First-principles data

## 2H-WSe2 (P63/mmc), neutral W vacancy, 24-atom cell, W-rich
PBE+D3(BJ) results
formation energy: 4.83 eV

## YGe2NbO8 (I-4), point defect O_i^{0}, periodic cell with 24 atoms
DFT-PBEsol results
theoretical maximum bandgap in the neighbourhood of the Fermi energy: 2.631 eV
theoretical energy separation between the highest filled and lowest empty states: 2.631 eV

## SiGeC2 (P4/mmm), (110) surface, 8.5 Å film
DFT-PBEsol results
electron work function: 4.57 eV

## Hf4NbC5 (I4/mmm), O substituting for C (next to 5 Hf and 1 Nb), 20% O
DFT-PBEsol results
cell length a: 3.215 angstrom
lattice parameter c: 22.91 angstrom
mean dopant-site bond length (CN = 6): 2.316 angstrom
volume change per atom: -0.797 %

## Al2NP (R3m), (11-20) surface, 8.6 Å film
DFT-HSE06 results
theoretical electronic band gap: 1.42 eV

## ordered Mg0.25Cd0.25Zn0.5O (P3m1)
DFT (LDA) results
orientationally averaged effective hole mass (harmonic average): 0.641 m₀
GH: 32.48 GPa
Young's modulus (Voigt–Reuss–Hill average): 90.34 GPa
C11: 180.8 GPa
C12: 110.6 GPa

## TiGeSi(110) surface (F222), t_film = 8.4 Å
DFT-PBEsol results
mean nearest-neighbour (NN) spacing: 2.527 angstrom
slab thickness between the outermost nuclei: 7.483 angstrom
shortest interatomic distance: 2.487 angstrom

## L10 PdNi (P4/mmm), (110) surface, 3.8 Å film
EAM (force field) results
surface energy γ: 1.68 J m-2

## AgYCaGe(100) surface (C2/m), t_film = 11.0 Å
rev-vdW-DF2 results
electron work function: 3.03 eV

## BP (R-3m), (11-20) surface, 6.4 Å film
DFT-PBE results
surface energy γ: 1.89 J m-2

## TaP (P-6m2), (11-20) surface, 11.5 Å film
WC results
remark: doubtful: it includes the strain energy of another functional's geometry
surface energy γ: 2.84 J m-2

## ordered In0.5Ga0.5P0.5As0.5(11-20) surface (P3m1), t_film = 8.3 Å
r²SCAN+D3(BJ) results
remark: doubtful: it includes the strain energy of another functional's geometry
surface energy γ: 0.73 J m-2

## Nb2Se3 (P21/m), (010) surface, 6.9 Å film
DFT-PBE results
surface energy γ: 0.73 J m-2

## ordered MoS0.5SeTe0.5 (P3m1)
PBE+D3(BJ) results
cell length a: 3.296 angstrom
lattice parameter c: 12.76 angstrom

## InAs (indium arsenide) (P3m1), point defect V_As^{0}, +2% biaxial (0001) strain, 36-atom supercell, In-rich conditions
rVV10 results
remark: doubtful: it includes the strain energy of another functional's geometry
formation energy: 1.41 eV

## ordered InTe0.5Se0.5 (Cm)
r²SCAN+D3(BJ) results
volume per atom: 33.0 Å3/atom